Computed values

Calculations on the etch step HBr(g) → Br (on 1 Zr) + H (on 1 O) (HBr splitting its H-Br bond, starting over Zr and O) on fluorinated monoclinic ZrO2(001), with 7.5 bridging F per nm² (simulation box with 1.07 nm² in-plane area) with r2SCAN+rVV10 yield a zero-point correction to the reaction energy (from the separated reactants to the product) of 0.14 eV.
Calculations on the etch step (*Si)Si(OH)3 + H2O(g) + NH3(g) → *SiH + NH3(g) + Si(OH)4(g) (H2O breaking the last Si-Si back bond, with NH3 as the proton's relay; once the site has reacted with 2 H2O) on Si(110) with a single hydrogen atom chemisorbed on each first-layer silicon atom (simulation box with 1.25 nm² in-plane area) with r2SCAN+rVV10 (remark: may include the relief of strain in an etched pit) yield a zero-point correction to the reaction energy (from the separated reactants to the separated products) of -0.01 eV.